At the rev-vdW-DF2 level, the Zr_Hf defect in TiHfPb₂O₆ (space group Pmm2, #25) (1 in 4) shows a theoretical largest gap near E_F of 2.403 eV and a theoretical HOMO-LUMO energy gap ΔE_HL of 2.403 eV.

According to r²SCAN, Nb₃TaC₂N₂ (space group Pm, #6) has a density of states N(E) averaged over approximately E_F ± 0.4 eV of 0.465 states/eV per atom.

At the WC level, the (100) face of Pt₂GeSi (space group Pmn2₁, #31) (5.5 Å film) shows a work function φ of 4.76 eV.

At the GGA-PBE level, the (110) face of sodium chloride (8.1 Å film) shows a theoretical lowest direct band-gap energy E_dir of 4.320 eV. In the lab, bulk NaCl (Fm-3m) shows a band gap of 9.0 eV (approximate value).

According to GGA-PBE, the (001) face of FeSi-type rhodium germanide (9.7 Å film) has a work function φ of 4.48 eV.

According to GGA-PBE, the Si_Ge defect in B20 cobalt monogermanide (1 in 16) has an a-axis length of 4.624 Å, an average distance from the dopant site to its 13 nearest neighbors of 2.629 Å and an atomic volume change ΔΩ/Ω_0 of -0.797 %.

According to GGA-PBEsol, the As_Cu⁰ defect (next to 4 As and 8 Cu) in Cu₆PAs (space group P4/mmm, #123) (32-atom cell) has an average displacement of first-nearest-neighbor atoms away from the defect site of 0.059 Å and a largest host-atom relaxation distance of 0.109 Å.

At the HSE06@PBE level, the (001) surface of SnGeO4 (space group P21/c) (7.6 Å film) shows a theoretical lowest direct band-gap energy E_dir of 2.592 eV.